Formula & Space group & Functional & Result \\
\hline
Ce1 Cs1 F5 & Immm & r2SCAN & ΔE$_{hull}$ 94 meV per atom; atomisation energy per atom 4.99 eV per atom; ρ$_{calc}$ 3.20 g/cm³ \\
Ca2In4Bi3 & C2/m & r²SCAN+rVV10 & principal EFG component V$_{zz}$ at the Ca site -0.80 ×10²¹ V/m²; Ca quadrupolar asymmetry parameter η$_{Q}$ 0.08; unsigned quadrupole coupling constant (QCC) of Ca 0.784 MHz; highest pure quadrupole resonance frequency of calcium 0.168 MHz \\
ZrTa(PO4)3 & R3c & HSE06 & calculated VBM–CBM gap 5.51 eV \\
Mn1 O24 P6 Ta3 & P1 & r²SCAN+U & principal EFG component V$_{zz}$ at the Mn site 11.8 ×10²¹ V/m²; Mn quadrupolar asymmetry parameter η$_{Q}$ 0.01; unsigned quadrupole coupling constant (QCC) of Mn 93.8 MHz; highest pure quadrupole resonance frequency of manganese 28.2 MHz \\